DFT results

According to r2SCAN+rVV10, graphene (free-standing) with a six-atom, single-ring hole whose 6 rim atoms each bear one H, plus one S atom (at a site where it displaces an atom of the sheet) (remark: bonds of the sheet break open) has a distance along the surface normal from the sheet mid-plane of 1.40 Å, a radial distance from the surface normal through the defect centre of 1.47 Å, a nearest-neighbour S(guest)–H(sheet) separation of 1.34 Å and a nearest-neighbour S(guest)–C(sheet) separation of 1.78 Å. According to r2SCAN+rVV10, one F atom on free-standing graphene with a single C vacancy whose 3 rim atoms are replaced by N (at its lowest-energy site) has a distance along the surface normal from the sheet mid-plane of 1.72 Å, a Bader charge on F of -0.60 e, a F magnetic moment integrated in the PAW sphere of 0.00 Bohr magnetons, a nearest-neighbour F(guest)–C(sheet) separation of 1.47 Å, a largest shift in position of a sheet atom of 0.58 Å and a total spin magnetic moment of 0.00 Bohr magnetons.